Relaxed structures from a DFT study of interstitial In near the interface of amorphous Al2O3 on amorphous InGa3Zn2O8

They can include metastable forms and reference structures, such as a clean host or a free molecule. Learned potentials proposed many of the starting structures, and made any amorphous part.

A periodic cell (Al52Ga30In11O158Zn20, charge +3), relaxed in r2SCAN:
271
Lattice="11 0 0 0 11 0 0 0 25.3497" pbc="T T T"
Ga 8.39 3.772 0.164
O 7.85 9.383 0.208
O 0.258 9.887 0.212
In 2.57 3.933 0.383
Zn 7.571 0.351 0.691
Zn 3.6 0.742 0.654
Ga 9.577 9.081 0.865
Ga 5.605 5.188 0.95
O 5.95 7.154 0.964
O 3.742 5.51 1.128
Ga 3.204 7.297 1.058
O 5.792 3.205 1.197
O 8.912 5.313 1.238
In 10.897 6.142 1.188
O 1.392 7.713 1.239
O 9.12 2.682 1.5
O 0.426 0.914 1.719
O 2.982 2.351 1.688
Zn 0.092 2.827 1.655
O 3.265 10.127 1.658
Zn 1.391 9.886 1.844
O 9.008 10.529 2.072
O 6.411 0.508 2.253
O 9.827 7.772 2.289
O 0.73 4.502 2.389
Ga 6.12 2.24 2.679
Zn 8.296 6.447 2.743
O 3.912 7.821 2.744
O 6.026 5.443 2.854
Ga 5.666 7.287 2.93
Zn 8.942 3.761 3.027
Ga 10.265 0.398 3.103
O 7.278 7.973 3.363
Ga 3.822 9.925 3.357
In 7.332 10.011 3.412
Ga 2.881 2.093 3.473
O 0.356 9.843 3.583
O 4.7 2.634 3.926
Ga 10.682 8.09 3.904
O 7.381 2.774 3.955
O 2.875 0.406 4.094
Zn 4.786 4.705 4.052
Ga 1.239 4.861 4.125
O 0.954 6.773 4.075
O 10.079 1.945 4.168
O 8.99 5.261 4.19
O 5.415 9.926 4.272
Zn 2.856 7.169 4.395
O 1.783 2.977 4.624
O 8.762 10.837 4.747
O 3.085 5.237 4.769
O 2.982 8.995 4.985
Ga 8.332 1.626 5.065
Zn 1.606 10.386 5.054
O 5.119 7.275 5.208
Ga 5.459 2.506 5.646
O 9.884 8.053 5.568
Ga 4.726 8.983 5.734
Zn 10.91 2.771 5.752
O 5.906 4.338 5.821
In 7.964 4.641 5.838
O 0.497 4.669 5.891
O 6.672 1.176 6.029
Zn 10.742 6.39 6.375
O 8.873 2.802 6.471
In 9.416 9.926 6.529
In 2.477 3.91 6.568
Zn 4.832 6.061 6.589
O 0.534 10.281 6.61
O 4.035 2.418 6.802
O 7.341 9.353 6.786
O 4.651 10.157 7.128
O 8.974 5.825 7.29
Ga 6.359 10.814 7.338
O 1.299 7.014 7.413
O 1.027 2.405 7.455
In 7.798 7.508 7.539
Zn 1.534 0.532 7.804
O 3.679 5.118 7.829
Ga 0.82 8.692 7.772
O 6.11 6.409 8.025
O 8.949 0.291 8.132
O 10.013 8.611 8.305
In 8.058 2.235 8.444
Ga 4.474 1.897 8.512
O 6.183 1.163 8.637
O 3.955 7.998 8.676
O 7.077 4.051 8.83
Zn 2.656 6.597 8.847
O 1.802 9.755 8.825
O 3.232 0.678 8.948
Ga 3.789 9.795 8.921
Ga 5.364 4.806 8.975
Ga 0.378 2.793 9.183
Zn 8.739 5.072 9.182
O 9.649 3.32 9.467
O 7.763 7.833 9.632
O 4.484 3.249 9.728
O 0.217 1.007 9.809
O 1.577 4.036 9.845
O 5.518 9.855 9.818
Ga 9.598 0.07 9.876
In 5.698 7.781 9.881
Ga 9.536 8.042 10.004
O 4.769 5.939 10.316
Zn 1.841 0.094 10.418
O 9.736 6.258 10.471
Zn 6.337 0.361 10.642
O 8.198 1.121 10.569
O 1.73 6.972 10.606
Ga 3.032 3.365 10.86
O 9.939 9.579 10.98
In 0.539 5.386 11.239
O 2.982 9.75 11.211
O 2.404 1.746 11.492
In 9.159 2.6 11.75
Ga 2.176 8.248 11.878
Zn 8.105 6.311 11.969
O 5.258 1.093 12.072
O 10.971 3.531 12.107
Ga 4.49 6.136 12.105
O 8.16 4.439 12.151
O 3.404 4.577 12.211
O 6.155 7.125 12.169
Zn 3.666 0.124 12.472
O 10.274 1.01 12.821
Ga 1.052 1.531 12.793
O 8.55 7.98 12.878
Ga 9.954 9.235 12.882
O 3.505 7.454 12.959
O 0.659 8.374 13.037
O 0.51 5.691 13.318
O 1.964 0.015 13.44
Ga 6.154 1.88 13.427
Ga 6.784 8.343 13.527
O 8.003 2.104 13.624
O 5.962 3.709 13.65
O 6.59 10.127 13.752
Zn 4.031 3.931 13.864
Al 0.166 4.075 13.93
Al 7.816 4.064 13.861
O 1.396 2.775 14.036
Al 0.683 7.093 14.318
O 9.724 10.048 14.495
Ga 9.442 0.946 14.624
O 9.512 3.968 14.602
O 7.521 5.65 14.721
Al 3.753 7.512 14.832
O 4.226 5.694 14.938
O 5.784 7.623 15.001
O 5.52 1.392 15.141
O 3.403 9.315 15.055
Al 2.028 10.47 15.102
O 2.11 6.811 15.249
Al 6.493 10.88 15.325
O 10.331 7.296 15.386
O 3.305 3.421 15.588
Al 5.895 5.791 15.579
Al 1.507 2.498 15.828
O 0.846 4.311 15.802
Al 2.541 5.146 15.849
Al 8.758 6.518 15.77
O 8.079 0.391 15.93
O 10.573 1.906 15.885
O 2.332 0.937 16.025
O 8.263 8.254 16.047
Al 9.976 9.011 16.014
O 0.734 9.642 16.017
Al 4.829 2.704 16.221
Al 9.821 3.547 16.396
O 5.863 4.143 16.456
O 5.767 9.807 16.485
Al 6.614 8.229 16.721
Al 4.103 9.375 16.701
O 9.024 5.172 16.918
O 8.134 2.867 16.971
O 4.107 7.645 16.95
O 6.753 6.393 17.124
Al 7.363 4.42 17.375
Al 8.038 1.211 17.505
O 2.656 5.313 17.588
O 4.379 1.95 17.693
Al 1.228 9.629 17.747
O 2.982 10.194 17.657
O 1.628 2.58 17.751
Al 2.76 1.02 17.919
Al 2.955 6.986 18.135
O 10.258 9.13 18.054
O 10.401 3.469 18.183
O 1.487 7.962 18.21
O 6.602 0.618 18.33
Al 1.308 4.338 18.363
O 6.928 8.551 18.442
O 9.448 0.817 18.492
Al 0.009 1.807 18.537
O 1 0.219 18.558
O 0.223 5.722 18.583
Al 9.56 5.06 18.943
Al 7.342 6.854 18.921
Al 10.855 7.432 18.936
O 9.093 6.874 19.042
O 7.588 4.803 19.082
Al 5.205 1.566 19.234
Al 9.54 10.238 19.337
Al 6.469 10.075 19.37
O 3.467 0.936 19.688
O 4.838 9.35 19.687
O 3.555 6.811 19.764
O 6.024 2.937 20.131
O 2.023 4.236 20.06
O 6.058 6.465 20.087
O 0.585 1.897 20.237
O 8.045 10.056 20.227
Al 1.109 0.143 20.458
Al 6.237 4.724 20.525
O 5.804 0.477 20.629
O 2.224 9.723 20.6
O 9.878 4.691 20.66
O 0.28 7.492 20.657
Al 5.006 7.836 20.668
O 10.555 10.313 20.741
Al 3.89 10.481 20.688
Al 3.043 5.512 20.822
Al 1.432 3.019 21.233
O 4.48 4.666 21.445
Al 6.649 1.839 21.471
Al 0.142 5.816 21.514
Al 1.825 8.133 21.527
O 6.332 8.554 21.697
O 8.33 2.339 21.948
O 1.886 6.244 21.92
O 3.691 8.123 21.931
Al 7.695 9.556 21.899
O 7.272 4.891 22.03
Al 8.958 4.211 22.126
O 2.805 2.431 22.244
O 1.116 0.392 22.26
O 0.548 3.985 22.372
O 4.029 10.898 22.503
Al 10.728 10.166 22.557
Al 4.228 3.395 22.656
O 9.202 9.054 22.699
O 5.715 2.461 22.844
O 9.884 6.012 22.751
O 7.197 0.072 22.876
Al 2.592 0.804 23.03
O 0.902 8.81 23.023
Al 8.528 1.337 23.422
Al 6.672 5.756 23.463
Al 9.34 7.462 23.497
Al 4.265 7.9 23.552
Al 5.477 10.767 23.563
O 5.123 6.419 23.712
O 10.041 0.483 23.84
O 9.363 3.75 23.903
Al 0.123 3.959 24.038
O 7.692 7.096 24.03
O 5.422 9.122 24.242
O 4.128 3.49 24.42
O 2.171 0.545 24.686
Al 5.78 2.599 24.748
O 2.909 7.993 24.69
O 7.602 1.935 24.835
O 6.736 4.537 24.81
Al 1.088 8.384 24.768
O 5.212 0.865 24.928
O 0.983 5.158 25.007
O 10.319 7.669 24.972
O 0.612 2.593 25.053
Al 6.683 8.161 25.052
Al 0.445 0.75 25.153

A periodic cell (Al52Ga30In11O158Zn20, charge +4, net moment 1 μB), relaxed in r2SCAN:
271
Lattice="11 0 0 0 11 0 0 0 25.3497" pbc="T T T"
Ga 8.364 3.85 0.199
O 7.823 9.392 0.189
O 0.278 10.007 0.274
In 2.459 3.917 0.47
Zn 7.337 0.288 0.644
Zn 3.6 0.719 0.676
Ga 9.576 9.235 0.851
Ga 5.536 5.167 0.96
O 8.968 5.506 1.025
O 3.711 5.556 1.094
O 6.233 7.141 1.083
Ga 3.156 7.332 1.063
O 5.727 3.194 1.21
In 10.951 6.209 1.229
O 1.377 7.804 1.27
O 2.969 2.307 1.681
O 3.251 10.12 1.696
O 0.286 1.026 1.795
O 8.813 3.067 1.818
Zn 10.749 2.905 1.852
Zn 1.377 9.942 1.933
Zn 8.052 6.873 1.955
O 8.917 10.594 2.123
O 6.215 0.415 2.229
O 9.762 7.876 2.234
O 0.787 4.487 2.321
Ga 6.045 2.17 2.66
O 3.921 7.811 2.716
O 5.981 5.373 2.84
Ga 5.613 7.209 3.129
Ga 10.206 0.382 3.208
Zn 8.23 4.229 3.275
Ga 3.845 9.884 3.402
Ga 2.812 2.006 3.452
O 7.301 7.99 3.461
In 7.253 10.11 3.48
O 0.302 9.821 3.636
O 4.619 2.523 3.891
O 0.818 6.732 3.921
Ga 10.577 8.075 3.888
O 7.245 2.625 3.995
Zn 4.735 4.566 4.029
O 2.807 0.321 4.094
Ga 1.249 4.798 4.083
O 10.06 1.887 4.29
Zn 2.686 7.148 4.284
O 5.386 9.8 4.381
O 1.792 2.957 4.596
O 3.061 5.276 4.695
O 8.355 5.468 4.705
O 8.716 10.76 4.87
O 2.946 8.886 4.995
Ga 8.322 1.613 5.128
O 5.287 7.219 5.073
Zn 1.586 10.315 5.111
In 7.614 7.334 5.51
O 9.696 8.01 5.526
Ga 5.41 2.401 5.606
O 5.769 4.211 5.75
O 0.524 4.657 5.82
Zn 10.747 2.854 5.866
Ga 4.588 8.808 5.913
O 6.646 1.113 6.033
In 2.457 3.84 6.532
Zn 4.907 5.922 6.478
O 8.828 2.689 6.596
In 7.769 4.587 6.581
Zn 10.771 6.255 6.625
In 9.343 9.802 6.712
O 0.596 10.239 6.727
O 3.964 2.316 6.776
O 7.266 9.144 6.931
O 4.582 10.328 7.008
O 6.7 6.416 7.194
O 1.418 7.019 7.311
Ga 6.369 10.731 7.254
O 0.953 2.459 7.478
O 9.316 5.565 7.548
O 4.311 7.9 7.732
Zn 1.487 0.611 7.768
O 3.732 5.048 7.774
Ga 0.919 8.667 7.815
O 8.872 0.203 8.206
Ga 4.429 1.713 8.439
O 10.164 8.715 8.392
O 6.868 3.907 8.482
In 7.994 2.127 8.575
O 6.125 0.988 8.672
Zn 2.888 6.714 8.656
Ga 3.924 9.634 8.692
O 3.127 0.535 8.859
In 6.284 7.659 8.855
Ga 5.213 4.55 8.969
O 2.116 9.265 9.005
Ga 0.337 2.748 9.249
Zn 9.169 5.226 9.384
O 9.588 3.25 9.567
O 5.585 9.529 9.611
O 0.265 0.863 9.713
O 4.46 3.037 9.726
O 1.648 3.911 9.822
O 5.111 6.108 9.91
O 7.992 7.068 9.92
Ga 9.635 7.907 9.947
Ga 9.587 10.992 9.932
O 10.484 6.353 10.337
Zn 1.924 10.955 10.368
Zn 6.266 0.136 10.592
O 8.17 1.061 10.602
O 2.516 6.867 10.683
Ga 3.045 3.209 10.879
O 9.798 9.475 10.994
In 1.002 5.375 11.287
O 3.095 9.79 11.323
O 2.402 1.634 11.517
In 9.171 2.634 11.74
Ga 4.309 6.397 11.652
Zn 7.715 6.312 11.771
O 5.304 1.011 12.03
O 3.485 4.626 11.996
Ga 2.265 8.329 11.959
O 0.007 3.582 12.053
O 8.16 4.48 12.1
O 5.968 7.044 12.266
Zn 3.689 0.14 12.585
O 10.259 1.042 12.787
Ga 1.047 1.459 12.814
O 8.439 7.848 12.93
O 0.633 8.287 12.936
Ga 9.838 9.063 12.861
O 3.461 7.439 13.056
Ga 6.172 1.874 13.376
O 0.821 5.614 13.351
Ga 6.668 8.281 13.495
O 1.942 10.967 13.49
O 8.021 2.137 13.619
O 5.969 3.689 13.626
Al 0.174 4.058 13.846
Al 7.81 4.106 13.815
Zn 4.104 4.179 13.754
O 6.547 10.075 13.753
O 1.357 2.743 14.028
Al 0.773 7.071 14.279
O 9.723 10.022 14.42
Ga 9.433 0.945 14.583
O 9.537 4.064 14.564
O 7.488 5.617 14.774
Al 3.758 7.513 14.871
O 4.202 5.711 15.034
O 5.512 1.382 15.09
O 5.788 7.626 15.076
O 3.411 9.329 15.098
Al 2.024 10.459 15.15
O 10.352 7.29 15.26
Al 6.478 10.87 15.299
O 2.103 6.855 15.361
O 3.295 3.443 15.501
Al 5.88 5.802 15.63
Al 8.803 6.49 15.675
Al 1.508 2.506 15.808
O 8.075 0.389 15.902
O 10.552 1.916 15.87
O 0.824 4.291 15.861
Al 2.535 5.142 15.86
Al 9.976 8.993 15.909
O 2.321 0.942 16.04
O 0.7 9.642 16.049
Al 4.814 2.72 16.142
O 8.315 8.208 16.086
Al 9.874 3.602 16.363
O 5.862 4.135 16.471
O 5.789 9.829 16.523
Al 6.642 8.232 16.716
Al 4.12 9.391 16.733
O 9.066 5.226 16.933
O 8.179 2.906 16.953
O 4.121 7.67 16.996
O 6.731 6.389 17.187
Al 7.383 4.45 17.352
Al 8.058 1.243 17.463
O 4.382 1.96 17.638
O 2.624 5.314 17.614
O 2.965 10.196 17.676
O 1.623 2.573 17.759
Al 1.204 9.629 17.777
Al 2.761 1.036 17.899
Al 2.954 6.993 18.121
O 10.272 9.117 18.142
O 10.421 3.507 18.206
O 6.627 0.677 18.348
O 1.476 7.955 18.259
Al 1.292 4.324 18.37
O 6.96 8.576 18.448
O 9.445 0.829 18.491
Al 0.009 1.817 18.528
O 0.991 0.223 18.586
O 0.238 5.721 18.799
Al 7.345 6.872 18.918
Al 10.823 7.453 18.909
Al 9.539 5.04 18.999
O 7.595 4.793 19.091
O 9.098 6.869 19.135
Al 5.201 1.621 19.19
Al 6.481 10.108 19.333
Al 9.53 10.262 19.358
O 3.468 0.991 19.664
O 3.606 6.827 19.738
O 4.862 9.381 19.721
O 2.055 4.206 20.064
O 6.093 6.501 20.129
O 0.558 1.922 20.248
O 5.968 2.984 20.162
O 8.024 10.086 20.257
Al 1.106 0.174 20.463
Al 6.235 4.759 20.524
O 5.755 0.516 20.634
O 2.268 9.785 20.64
O 9.795 4.637 20.748
Al 3.049 5.523 20.741
O 0.253 7.576 20.715
Al 5.011 7.861 20.683
Al 3.943 10.578 20.683
O 10.569 10.299 20.759
Al 1.449 3.013 21.246
Al 6.573 1.864 21.489
O 4.442 4.752 21.529
Al 0.074 5.696 21.561
Al 1.871 8.276 21.597
O 1.774 6.359 21.697
O 6.288 8.576 21.793
Al 7.672 9.572 21.922
O 8.266 2.307 21.972
O 3.681 8.067 21.973
Al 8.827 4.079 22.136
O 7.223 4.891 22.063
O 2.819 2.439 22.247
O 1.097 0.452 22.265
O 0.63 4.046 22.405
O 4.005 10.911 22.534
Al 10.711 10.245 22.591
Al 4.194 3.441 22.707
O 9.203 9.098 22.701
O 9.987 6.078 22.849
O 7.165 0.079 22.914
O 5.681 2.494 22.883
Al 2.57 0.84 23.055
O 0.918 8.902 23.052
Al 8.482 1.329 23.478
Al 6.685 5.786 23.501
Al 9.38 7.522 23.53
Al 4.26 7.966 23.599
Al 5.454 10.789 23.578
O 10.021 0.522 23.867
O 9.313 3.777 23.89
O 5.213 6.567 23.927
O 7.732 7.119 24.01
Al 0.072 4.077 24.061
O 5.379 9.181 24.323
O 4.077 3.531 24.465
O 2.132 0.682 24.717
O 2.877 8.043 24.699
Al 5.744 2.633 24.781
O 6.701 4.553 24.836
Al 1.072 8.487 24.811
O 7.608 1.958 24.905
O 5.226 0.877 24.953
O 1.002 5.256 24.993
O 10.334 7.808 24.99
Al 6.655 8.145 25.001
Al 0.415 0.879 25.242
O 0.457 2.715 25.159

A periodic cell (Al52Ga30In11O158Zn20, charge +2, net moment 1 μB), relaxed in r2SCAN:
271
Lattice="11 0 0 0 11 0 0 0 25.3497" pbc="T T T"
Ga 8.341 3.84 0.222
O 7.823 9.404 0.203
O 0.241 9.947 0.268
In 2.493 3.917 0.439
Zn 7.362 0.299 0.616
Zn 3.605 0.704 0.653
Ga 5.545 5.221 0.933
Ga 9.545 9.148 0.889
O 3.696 5.541 1.096
O 8.891 5.473 1.112
O 6.025 7.197 1.055
Ga 3.152 7.324 1.06
O 5.753 3.202 1.199
In 10.897 6.18 1.181
O 1.354 7.758 1.252
O 2.978 2.305 1.665
O 8.922 2.942 1.746
O 3.245 10.126 1.7
O 0.334 0.97 1.789
Zn 10.866 2.869 1.786
Zn 1.371 9.923 1.907
O 8.938 10.561 2.134
O 6.222 0.41 2.193
O 0.759 4.508 2.332
O 9.766 7.81 2.284
Ga 6.033 2.16 2.638
Zn 8.202 6.498 2.558
O 3.859 7.819 2.74
O 5.975 5.422 2.811
Ga 5.597 7.262 3.027
Ga 10.219 0.382 3.191
Zn 8.474 3.966 3.302
Ga 2.819 2.009 3.439
Ga 3.83 9.882 3.408
O 7.283 7.998 3.469
In 7.26 10.118 3.458
O 0.322 9.825 3.64
O 4.628 2.53 3.883
Ga 10.62 8.083 3.904
O 7.264 2.559 3.971
Zn 4.764 4.583 3.993
O 0.852 6.742 4.023
O 2.823 0.335 4.107
Ga 1.258 4.806 4.082
O 10.038 1.894 4.271
Zn 2.727 7.146 4.334
O 5.389 9.821 4.367
O 8.403 5.498 4.478
O 1.784 2.954 4.575
O 3.085 5.255 4.708
O 8.715 10.739 4.883
O 2.949 8.907 5.023
O 5.272 7.243 5.053
Zn 1.593 10.334 5.12
Ga 8.318 1.571 5.158
In 7.584 7.394 5.534
O 9.692 8.004 5.527
Ga 5.416 2.399 5.599
O 5.811 4.212 5.708
Zn 10.771 2.835 5.85
O 0.524 4.649 5.817
Ga 4.602 8.835 5.915
O 6.65 1.118 6.062
Zn 4.9 5.924 6.436
In 2.461 3.851 6.53
In 7.78 4.608 6.5
Zn 10.796 6.294 6.549
O 8.834 2.716 6.57
In 9.357 9.803 6.726
O 0.598 10.239 6.734
O 3.979 2.337 6.775
O 7.269 9.141 6.973
O 4.604 10.35 7.019
O 6.69 6.411 7.169
O 1.425 7.018 7.331
Ga 6.391 10.743 7.308
O 0.961 2.46 7.472
O 9.303 5.614 7.451
O 4.319 7.923 7.744
Zn 1.498 0.613 7.769
O 3.755 5.062 7.762
Ga 0.927 8.668 7.829
O 8.851 0.219 8.206
Ga 4.434 1.736 8.444
O 10.174 8.742 8.421
O 6.897 3.953 8.459
In 8.003 2.165 8.574
O 6.132 1.026 8.696
Zn 2.907 6.716 8.662
Ga 3.933 9.651 8.697
In 6.288 7.675 8.845
O 3.136 0.553 8.867
Ga 5.235 4.574 8.956
O 2.123 9.284 9.012
Ga 0.343 2.758 9.241
Zn 9.161 5.258 9.295
O 9.6 3.291 9.553
O 5.602 9.557 9.61
O 0.262 0.874 9.718
O 4.472 3.065 9.728
O 1.655 3.919 9.825
Ga 9.584 -0.001 9.932
O 5.108 6.128 9.911
O 7.998 7.061 9.905
Ga 9.636 7.92 9.969
O 10.485 6.349 10.296
Zn 1.922 10.961 10.368
Zn 6.28 0.161 10.601
O 8.18 1.086 10.608
O 2.511 6.872 10.695
Ga 3.053 3.222 10.881
O 9.791 9.486 11.016
In 0.983 5.38 11.284
O 3.093 9.797 11.332
O 2.411 1.642 11.519
In 9.181 2.648 11.743
Ga 4.312 6.404 11.656
Zn 7.721 6.311 11.763
O 5.308 1.027 12.042
O 3.495 4.633 12.008
Ga 2.264 8.334 11.968
O 0.019 3.579 12.068
O 8.166 4.486 12.112
O 5.977 7.043 12.27
Zn 3.691 0.153 12.584
O 10.264 1.04 12.797
Ga 1.051 1.464 12.815
O 8.443 7.854 12.929
Ga 9.839 9.076 12.887
O 0.634 8.299 12.954
O 3.473 7.453 13.058
O 0.792 5.633 13.347
Ga 6.18 1.881 13.388
Ga 6.674 8.279 13.502
O 1.952 10.976 13.499
O 8.026 2.138 13.625
O 5.978 3.696 13.634
Al 7.818 4.113 13.823
Zn 4.11 4.176 13.763
O 6.549 10.075 13.755
Al 0.189 4.065 13.871
O 1.375 2.743 14.027
Al 0.761 7.079 14.297
O 9.726 10.021 14.454
Ga 9.438 0.941 14.591
O 9.54 4.054 14.568
O 7.491 5.631 14.767
Al 3.762 7.519 14.874
O 4.207 5.715 15.034
O 5.513 1.383 15.098
O 5.781 7.63 15.077
O 3.419 9.329 15.111
Al 2.039 10.468 15.161
O 10.348 7.297 15.288
Al 6.476 10.868 15.303
O 2.109 6.856 15.354
O 3.307 3.446 15.506
Al 5.885 5.806 15.63
Al 8.793 6.503 15.698
Al 1.52 2.518 15.811
O 0.842 4.301 15.828
O 8.069 0.39 15.903
O 10.556 1.918 15.866
Al 2.546 5.15 15.868
O 2.333 0.957 16.044
Al 9.985 8.998 15.971
O 0.719 9.649 16.046
O 8.304 8.219 16.089
Al 4.816 2.718 16.158
Al 9.854 3.587 16.368
O 5.861 4.138 16.467
O 5.784 9.826 16.518
Al 6.636 8.234 16.728
Al 4.12 9.383 16.755
O 9.04 5.207 16.918
O 8.159 2.894 16.951
O 4.118 7.665 17.023
O 6.727 6.394 17.178
Al 7.373 4.441 17.364
Al 8.046 1.234 17.469
O 2.652 5.308 17.616
O 4.386 1.97 17.657
O 2.97 10.215 17.674
O 1.629 2.591 17.759
Al 1.214 9.637 17.778
Al 2.763 1.048 17.913
O 10.266 9.135 18.098
O 10.408 3.494 18.186
Al 2.943 6.987 18.154
O 6.616 0.66 18.337
O 1.485 7.976 18.252
Al 1.291 4.349 18.373
O 9.442 0.83 18.48
Al 0.005 1.823 18.527
O 6.935 8.575 18.456
O 0.991 0.234 18.576
O 0.219 5.746 18.616
Al 7.337 6.87 18.925
Al 9.553 5.079 18.951
Al 10.84 7.458 18.961
O 7.588 4.807 19.088
O 9.083 6.887 19.081
Al 5.21 1.608 19.212
Al 9.53 10.26 19.344
Al 6.468 10.107 19.358
O 3.476 0.979 19.675
O 4.837 9.382 19.703
O 3.548 6.825 19.789
O 6.001 2.975 20.148
O 1.998 4.256 20.089
O 6.064 6.498 20.116
O 0.564 1.922 20.237
O 8.03 10.084 20.24
Al 1.087 0.171 20.466
Al 6.239 4.755 20.531
O 5.792 0.515 20.635
O 2.221 9.764 20.623
O 9.863 4.717 20.678
O 0.262 7.531 20.687
Al 4.991 7.864 20.68
Al 3.888 10.534 20.683
Al 3.022 5.532 20.845
O 10.534 10.347 20.758
Al 1.392 3.041 21.253
Al 6.628 1.878 21.483
O 4.467 4.71 21.491
Al 0.117 5.85 21.523
Al 1.808 8.167 21.546
O 6.298 8.598 21.742
O 1.858 6.262 21.941
Al 7.679 9.588 21.908
O 8.309 2.375 21.978
O 3.673 8.13 21.953
O 7.257 4.92 22.05
Al 8.951 4.243 22.153
O 1.09 0.436 22.267
O 2.78 2.461 22.252
O 0.488 3.97 22.409
O 4.002 10.931 22.512
Al 10.706 10.213 22.573
Al 4.197 3.423 22.682
O 9.185 9.088 22.709
O 9.867 6.041 22.772
O 7.185 0.104 22.895
O 5.692 2.492 22.864
Al 2.561 0.84 23.044
O 0.89 8.866 23.042
Al 8.514 1.382 23.459
Al 6.654 5.786 23.478
Al 9.326 7.498 23.512
Al 5.462 10.78 23.542
Al 4.239 7.941 23.577
O 5.129 6.486 23.817
O 10.024 0.518 23.867
O 9.311 3.788 23.951
O 7.678 7.124 24.032
Al 0.075 3.987 24.079
O 5.394 9.158 24.274
O 4.081 3.5 24.446
O 2.134 0.613 24.705
O 2.876 8.047 24.705
Al 5.75 2.629 24.762
O 6.689 4.564 24.826
Al 1.056 8.449 24.788
O 5.227 0.866 24.927
O 7.6 1.964 24.889
O 0.972 5.197 24.993
O 10.303 7.742 24.977
Al 6.654 8.167 25.061
Al 0.412 0.808 25.218
O 0.504 2.643 25.154
